Calculated properties

Q: What does MS0 give for Sb substituting for P in BeGePAs (Cc) (1 in 8)?
A: The calculated largest energy gap near the Fermi level is 1.050 eV and the calculated occupied-unoccupied gap is 1.050 eV.

Task: estimate the PBEsol+DMFT result for a Ca atom occupying a La lattice site in rhombohedral FeLaO3 (R-3c) (25% Ca-doped).
Answer: largest persistent d-electron local moment in the paramagnet 4.400 μB and largest instantaneous d-shell magnetic moment 4.468 μB

Q: What does r2SCAN-L give for monoclinic Zn2Hg2S3Se (Pm)?
A: The calculated largest energy gap near the Fermi level is 0.529 eV and the calculated occupied-unoccupied gap is 0.529 eV.

Task: estimate the r²SCAN result for the (10-10) surface of hexagonal InCuGd (P-62m) (6.4 Å slab).
Answer: magnetic moment per atom 2.7 μB per atom